F at the coincidence interface of Cu(111) with two sheets of graphene, energetically most stable site, solute density 1 per 0.66 nm², commensurate at 12:13 surface cells, rotated through 16.1°, graphene lattice strained by -1.5% and -1.5%
functional: r2SCAN+rVV10
remark: an idealized interface, with no sites tried inside the graphene
closest F-Cu separation at the solute atom: 1.99 Å
closest F-C separation at the solute atom: 2.65 Å
Bader partial charge of the F impurity atom: -0.74 e
V_Vor(F solute): 12.4 Å^3